First-principles data

Q: What does r²SCAN+rVV10 give for Cu$_{3}$GeO$_{4}$ (Cmcm)?
A: The mass density is 5.08 g/cc, the energy relative to competing phases is 145 meV atom⁻¹ and the E$_{coh}$ per atom is 4.45 eV/atom.

Q: What does r²SCAN+rVV10 give for K2ZnO2 (Ibam)?
A: The mass density is 3.56 g/cc, the energy relative to competing phases is -20 meV atom⁻¹ and the E$_{coh}$ per atom is 3.36 eV/atom.
As measured, it has a density of 3.36 g/cm³ (single crystal, directly measured, not X-ray).

Task: estimate the vdW-DF-cx result for TaSe$_{2}$ (P6$_{3}$/mmc).
Answer: mass density 8.84 g/cc, energy relative to competing phases -52 meV atom⁻¹ and electronic DOS g(E$_{F}$) 0.83 per eV per atom
As measured, TaSe2 (P63/mmc) has a density of 8.66 g/cm³ (2H).

Task: estimate the r2SCAN result for Mo3NiB3 (Cmcm).
Answer: mass density 8.78 g/cc, energy relative to competing phases -3 meV atom⁻¹, E$_{coh}$ per atom 6.24 eV/atom and electronic DOS g(E$_{F}$) 0.35 per eV per atom

Task: estimate the r2SCAN result for CdGeN$_{2}$ (Pna2$_{1}$).
Answer: mass density 6.74 g/cc and E$_{coh}$ per atom 3.74 eV/atom

Task: estimate the r²SCAN+rVV10 result for Ga$_{2}$MoO$_{6}$ (Pbcn).
Answer: mass density 6.05 g/cc, energy relative to competing phases 34 meV atom⁻¹ and E$_{coh}$ per atom 5.33 eV/atom

Task: estimate the r2SCAN result for HfMnCo$_{4}$ (F$\bar{4}$3m).
Answer: mass density 10.11 g/cc, energy relative to competing phases -23 meV atom⁻¹, E$_{coh}$ per atom 5.01 eV/atom and electronic DOS g(E$_{F}$) 1.08 per eV per atom

Task: estimate the r²SCAN+rVV10 result for Sc$_{3}$TiO$_{6}$ (Ia$\bar{3}$).
Answer: mass density 4.00 g/cc, energy relative to competing phases 22 meV atom⁻¹ and E$_{coh}$ per atom 7.19 eV/atom

Q: What does r2SCAN give for Ba16Zr3Ti12IrO48 (R3m)?
A: The mass density is 6.23 g/cc, the energy relative to competing phases is 3 meV atom⁻¹ and the E$_{coh}$ per atom is 6.46 eV/atom.

Task: estimate the r2SCAN result for Ag$_{2}$InBS$_{4}$ (I$\bar{4}$).
Answer: mass density 4.82 g/cc, energy relative to competing phases 23 meV atom⁻¹ and E$_{coh}$ per atom 3.72 eV/atom

Q: What does r²SCAN+U give for VO$_{2}$(M1) (P2$_{1}$/c)?
A: The mass density is 4.66 g/cc and the energy relative to competing phases is -17 meV atom⁻¹.
In the lab, it shows a density of 4.65 g/cm³.

Task: estimate the r2SCAN result for Zn2SnO4 (Pnma).
Answer: mass density 5.18 g/cc, energy relative to competing phases 201 meV atom⁻¹ and E$_{coh}$ per atom 4.04 eV/atom
When Zn2SnO4 (spinel, Fd-3m) is measured, the density is 6.393 g/cm³ (X-ray density).